gas-phase dissociation MoO2Cl2(NHMe2)⁺ (in loosely held pieces) → MoO2Cl(NHMe2)⁺ + Cl
functional: ωB97M-V//ωB97X-D3(BJ)
remark: not checked against measurements
dissociation energy (T = 0 K): 1.93 eV

gas-phase fragmentation of the PH2(CF3)⁻ anion to H⁻ and neutral PH(CF3)
functional: ωB97M-V//ωB97X-D3(BJ)
remark: not checked against measurements; the ion is at best metastable
dissociation energy (T = 0 K): 2.12 eV

gas-phase dissociation TiF4(SMe2)⁺ (in loosely held pieces) → TiF3(SMe2)⁺ + F
functional: ωB97M-V//ωB97X-D3(BJ)
remark: not checked against measurements
dissociation energy (T = 0 K): 3.54 eV

the gas-phase dissociation CF3CH2CF3⁺ → CF3CHCF3 + H⁺, parent molecule: 1,1,1,3,3,3-hexafluoropropane
functional: ωB97M-V//ωB97X-D3(BJ)
remark: not checked against measurements
dissociation energy (T = 0 K): 5.31 eV

the gas-phase dissociation IrOBr⁺ → IrBr + O⁺
functional: ωB97M-V//ωB97X-D3(BJ)
remark: not checked against measurements
dissociation energy (T = 0 K): 8.77 eV

gas-phase dissociation MoCl3(PMe3)⁻ → MoCl3⁻ + PMe3
functional: ωB97M-V//ωB97X-D3(BJ)
remark: not checked against measurements
dissociation energy (T = 0 K): 1.18 eV

gas-phase dissociation V(NEtMe)4⁻ → V(NEtMe)3⁻ + NEtMe
functional: ωB97M-V//ωB97X-D3(BJ)
remark: not checked against measurements
dissociation energy (T = 0 K): 2.82 eV

gas-phase dissociation Mo(MeCp)(NO)⁺ → Mo(MeCp)⁺ + NO
functional: ωB97M-V//ωB97X-D3(BJ)
remark: not checked against measurements; spin-contaminated
dissociation energy (T = 0 K): 2.50 eV

the gas-phase dissociation NiO⁺ → Ni + O⁺
functional: ωB97M-V//ωB97X-D3(BJ)
remark: not checked against measurements; the double hybrid and the other functionals disagree
dissociation energy (T = 0 K): 8.35 eV

the gas-phase dissociation CoCl2Br⁺ (rearranged) → CoCl2⁺ + Br
functional: ωB97M-V//ωB97X-D3(BJ)
remark: not checked against measurements
dissociation energy (T = 0 K): 1.74 eV

the gas-phase dissociation Zn(EtCp)⁻ (in loosely held pieces) → Zn + EtCp⁻
functional: ωB97M-V//ωB97X-D3(BJ)
remark: not checked against measurements
dissociation energy (T = 0 K): 0.70 eV

the gas-phase dissociation InMe2(NHMe)⁻ → InMe(NHMe)⁻ + CH3
functional: ωB97M-V//ωB97X-D3(BJ)
remark: not checked against measurements
dissociation energy (T = 0 K): 1.43 eV